First-principles data

When a Ta_Hf center (site 1 of 2) in Hf4CaSr3O12 [Pm] (1/8 substitution) is calculated with r2SCAN+D3(BJ)-ATM, the total spin magnetic moment of the cell is 1 Bohr magnetons and the largest on-site spin moment is 0.401 Bohr magnetons.